Calculated properties

amorphous InGaZnO4 (cooled at 270 K/ps), O atom (bonded to 1 In and 2 Ga at 1.85 to 2.11 Å), defect-free, quenched sample 8 by r²SCAN (remark: such values missed their lab check; a learned potential made the glass) -> oxygen-17 quadrupolar coupling C_Q 5.30 MHz, EFG asymmetry parameter η 0.12